[BLYP+SOC] Fr2GeCl4 (I4/mmm) (remark: without LO-TO splitting): highest optical phonon frequency at Γ = 164 cm⁻¹
[PBEsol] Rb₄OBrI (No. 107): volume per atom = 37 Å3/atom